Computed values

Within GGA-PBE, InScO3 (P63/mmc) is found to have an enthalpy of formation of -2.50 eV atom⁻¹.